Calculations on Y6AsP4Bi [C2/m] (+1.6% uniaxial strain along [001]) with DFT (PBEsol) yield a density of states within about 0.4 eV of the Fermi level of 0.165 states/eV per atom, an energy relative to the unstrained cell of 2.021 meV/atom and a uniaxial stress, positive in tension of 1.758 GPa.
Calculations on trigonal AgAuCu3In [P-3m1] (ordered, space group P-3m1, 0% unlike pairs) with r2SCAN+D3(BJ)-ATM+SOC yield a density of states within about 0.4 eV of the Fermi level of 0.284 states/eV per atom and an energy relative to the P3m1 order of 24.47 meV/atom.
With r2SCAN meta-GGA, we obtain for tetragonal VMnPt4Al2 [P4mm] (sheared by +2.25% between the [100] and [001] axes) a density of states within about 0.4 eV of the Fermi level of 0.386 states/eV per atom and a largest spin moment on one atom of 3.911 μB.
Calculations on monoclinic In3Bi6SbAs2 [C2/m] with r2SCAN meta-GGA yield a density of states within about 0.4 eV of the Fermi level of 0.519 states/eV per atom.
Calculations on rhombohedral In8Se3 [R-3m] with rev-vdW-DF2 yield a density of states within about 0.4 eV of the Fermi level of 0.424 states/eV per atom.
With r2SCAN meta-GGA, we obtain for rhombohedral Pd3Te8 [R-3] (+2.4% [0001] uniaxial strain) a density of states within about 0.4 eV of the Fermi level of 0.514 states/eV per atom, an energy relative to the unstrained cell of 3.678 meV/atom and a uniaxial stress, positive in tension of 1.836 GPa.
With DFT (PBEsol), we obtain for orthorhombic CoAlY [Pnma] a density of states within about 0.4 eV of the Fermi level of 0.724 states/eV per atom.
Calculations on orthorhombic NbPdSi [Pnma] (under biaxial strain of +2% in the (001) plane, other dimensions fixed) with DFT-LDA yield a density of states within about 0.4 eV of the Fermi level of 0.587 states/eV per atom.
With r2SCAN meta-GGA, we obtain for monoclinic ordered Sc3P2Se0.5S0.5 [C2] (fixed Sc6As4SeS cell) a density of states within about 0.4 eV of the Fermi level of 0.332 states/eV per atom.
Calculations on orthorhombic Au5In2 [Cccm] with r2SCAN+rVV10 yield a density of states within about 0.4 eV of the Fermi level of 0.295 states/eV per atom.
With vdW-DF-cx, we obtain for tetragonal CrAl4 [I4/m] (AFM, alternating (001) planes) a density of states within about 0.4 eV of the Fermi level of 0.526 states/eV per atom and a largest spin moment on one atom of 0.740 μB.
With DFT-LDA, we obtain for monoclinic ordered In0.625Ga0.375As [C2/m] (remark: doubtful) a density of states within about 0.4 eV of the Fermi level of 0.498 states/eV per atom.